* a-Hf22.3Zr8.8La2.7O66.2: r2SCAN meta-GGA (remark: a learned potential made the glass) total dielectric constant (electronic + ionic) 19.980
* a-Zn27.5In7Si4.8Sn4.4O56.3: r2SCAN meta-GGA (remark: a learned potential made the glass) total dielectric constant (electronic + ionic) 12.460
* a-SiN1.174 (mass density 2.964 g cm⁻³): r2SCAN meta-GGA (remark: a learned potential made the glass) total dielectric constant (electronic + ionic) 8.682
* amorphous Si76La24 oxynitride with 66% N: r2SCAN meta-GGA (remark: a learned potential made the glass) total dielectric constant (electronic + ionic) 13.016